At the hybrid DFT (HSE06) level, Fr2LuInI6 (Fm-3m) shows a formation energy of -1.46 eV/atom. According to DFT (r2SCAN), Sn4Ge2SeTe5 (P3m1) has a formation energy of -0.20 eV/atom. According to PET-OMat-S (machine-learned potential), intermetallic Sc₃RhZn₂ (P4/mmm) has a formation energy of -0.59 eV/atom. According to PET-MAD-S 1.6 (machine-learned potential), intermetallic TiMo₂Ru (Immm) has a formation energy of -0.26 eV/atom.